crystal, symmetry, method, enthalpy of formation [eV/atom]
K3Cd2PuO6, C2/m, r²SCAN, -1.98